Calculated properties

1. antiparallel bilayer of CdI2-type CaCl2 on InSe in AbbA CbA stacking, stacking sequence read from the bottom up, capital letters denote anions, lattice-matched by strain: HSE06 on r2SCAN+rVV10 geometries (remark: not checked against measurements) theoretical bandgap 2.3 eV
2. a-In–Ga–Zn–O with cation ratio In:Ga:Zn = 3:1:2, In atom (neighbours O at 2.12, 2.16, 2.19, 2.19, 2.32 and 2.37 Å; nearest metal Zn at 2.97 Å; 5.64 Å from the defect) at an O vacancy (charge +1; the missing O was bonded to 1 In, 1 Ga and 2 Zn; nearest metals Ga at 1.9 Å, Zn at 2.0 Å, Zn at 2.4 Å, In at 2.6 Å and In at 3.4 Å): LAK on r2SCAN geometries (remark: not checked against measurements; a learned potential made the glass; the isotropic part lacks core polarization; this form is never the stable one in HSE06) ¹¹⁵In hyperfine tensor average (A$_{xx}$ + A$_{yy}$ + A$_{zz}$)/3 43.2 MHz, weakest principal hyperfine coupling to the indium-115 nucleus 40.7 MHz, middle eigenvalue of the In-115 hyperfine matrix (ordered by magnitude) 41.2 MHz, strongest principal hyperfine coupling to the indium-115 nucleus 47.6 MHz
3. an extra F atom in amorphous TiSi, mean over cells, at the highest saddle of the easiest endless path: r²SCAN (remark: a learned potential made the glass) distance from F to the nearest host atom 2.00 Å, coordination number of F 3.7
4. diamond cubic Si, substitutional Se dopant, 1×10²⁰ cm⁻³ of defects in the +2 charge state, neglecting phonon-carrier scattering: PBEsol (partly with r2SCAN force constants) + T-matrix and Boltzmann transport (remark: the same calculation in r2SCAN missed its lab check on dopants that give free carriers; from a small supercell, whose images affect the defect strongly) lattice thermal conductivity at 300 K with a boundary scattering length of 20 nm 12.0 W/m·K, lattice thermal conductivity at 300 K with a boundary scattering length of 100 nm 22.2 W/m·K, lattice thermal conductivity at 300 K with a boundary scattering length of 1000 nm 36.5 W/m·K
5. In-Zn-O in the amorphous phase (In:Zn at. ratio 1:3), In atom (neighbours O at 2.14, 2.18, 2.19, 2.21, 2.24 and 2.62 Å; nearest metal Zn at 3.14 Å), quenched structure 2, no defects: r²SCAN (remark: not checked against measurements; a learned potential made the glass) ΔE$_B$(In 1s, initial state) with respect to the pristine-film In average 0.17 eV
6. amorphous InGaZnO$_4$ quenched at 3 K/ps, Ga atom (with a share of the trapped electrons; neighbours O at 1.89, 1.89 and 1.99 Å; nearest metal Zn at 2.50 Å; 1.43 Å from the defect) at an O vacancy holding one H (charge -1; as H on metal; the missing O was bonded to 2 Ga and 1 Zn; nearest metals Zn at 1.4 Å, Ga at 1.4 Å, Ga at 2.0 Å, Zn at 3.4 Å and Zn at 3.7 Å): HSE06 ΔSCF on r2SCAN geometries (remark: not checked against measurements; a learned potential made the glass; it may ionize in a larger cell; metals trap two of the electrons, and in HSE06 such forms are almost never as stable as charge +1; without the cell's charged background, about 0.2 eV higher per unit of positive charge) Ga 2p chemical shift in binding energy, referenced to the average of all Ga sites in the defect-free film -0.89 eV
7. SiF on the Si-terminated (111) surface of C54-phase TiSi$_2$: rev-vdW-DF2 minimum Si(ads)-Si(surf) bond distance 2.36 Å, smallest bond length between Si of the adsorbate and Ti of the surface 2.56 Å, F–Si bond length in the adsorbate 1.62 Å
8. otherwise H-terminated GaN(0001), reaction In(CH3)3(g) + NH2* → NH(In(CH3)2)* + CH4(g) (exchange with a surface group; the two bonds swap partners) at a surface Ga atom, fractional H surface coverage 0.75, Ga-H at a neighbouring site, slab supercell with 1.05 nm² surface area per side: r2SCAN+rVV10 (remark: the surface rearranged as it relaxed) interatomic distance of the newly created In-N bond in the reaction product 2.09 Å
9. cubic Y$_2$O$_3$, substitutional Ni on the Y site, lowest-energy structure taken separately for each charge: HSEsol (remark: not checked against measurements) relaxation volume in charge state 0 -13.7 Å^3
10. aqueous conversion of [CoCl3(H2O)3]⁻ (distorted octahedral, quartet) to [CoCl3(H2O)]⁻ (tetrahedral, quartet), reaction balanced with liquid water: LC-ωPBE-D3(BJ)/SMD//B3LYP-D4 with no outer waters (remark: not checked against measurements) Gibbs energy change under standard-state conditions at 25 °C -38.7 kJ/mol
11. HNEt2 adsorbed on α-cristobalite SiO2(101) with 4.9 single silanols per nm², molecular adsorption, coverage 0.61 nm⁻²: RPBE-D3//r2SCAN+rVV10 (remark: the same calculation in r2SCAN+rVV10 missed its lab check; at best metastable, as a reacted form is lower in r2SCAN+rVV10) energy of adsorption, negative when adsorption is favorable -0.95 eV
12. the gas-phase ion-pair formation e⁻ + dmae → (CH3)2NCH2CH2⁺ (rearranged) + O⁻ + e⁻, parent molecule: 2-dimethylaminoethoxyl radical: B2GP-PLYP-D3(BJ)//ωB97X-D3(BJ) (remark: not checked against measurements) thermodynamic threshold (T = 0 K) 7.08 eV